First-principles data

compound	system	functional	remark	solute segregation energy to the lowest-energy site from a substitutional site in bulk Mo (negative if bound) [eV]
Zr at the Σ11 (113) symmetric tilt grain boundary about [1-10] in bcc Mo	1 solute atom per 0.99 nm²	RPBE	the same calculation in r2SCAN missed its lab check	-1.47